Computed values

tetragonal titanium boride Ti3B2 (P4/mbm, tetragonal) / r²SCAN / ρ(300 K): 49.4 uOhm cm